Simulation summary

With B1WC, we obtain for ordered MgSe0.5Te0.5 [P3m1, #156] ((0001) plane strained biaxially by -1.5%, remaining dimensions unchanged) a calculated band gap of 2.64 eV.

With HSE06, we obtain for InHf5 [P4/mmm, #123] (in the Nb5In lattice) a calculated band gap of 0.00 eV.

With HSEsol, we obtain for CsRb2BiF6 [R3] (+1% biaxial strain in the (0001) plane) a calculated band gap of 6.18 eV.

With HSE06, we obtain for CdCu2GeSe2Te2 [Fmm2, #42] a calculated band gap of 0.64 eV.

Calculations on TiNb2SiC4 [P3m1, #156] (under uniaxial strain of +0.8% in the [11-20] direction) with HSE06 yield a calculated band gap of 0.00 eV.

With HSE06, we obtain for trigonal barium silicide ([0001]–[1-100] shear strain: +1.8%) a calculated band gap of 0.00 eV. Measurements on unstrained BaSi2 (phase not stated) find a band gap of 1.3 eV (approximate value).

With N12-SX, we obtain for Sn2TiS3Se3 [P3m1] (at 2 GPa) a calculated band gap of 0.92 eV.

With B3LYP, we obtain for InRaO6I [P312, #149] a calculated band gap of 3.99 eV.

With HSE12, we obtain for IrAgCs2Cl6 [Fm-3m, #225] a calculated band gap of 2.70 eV.

Calculations on Zn3Au [P6_3/mmc, #194] with r2SCAN yield a calculated band gap of 0.00 eV. In experiments on Zn3Au (primitive cubic, Pm-3n), the band gap is 0 eV (a metal, no gap).

Calculations on BiRuTiLi [F-43m, #216] with LDA yield a calculated band gap of 0.82 eV.

Calculations on NiIr3 [P-6m2, #187] with r2SCAN yield a calculated band gap of 0.00 eV.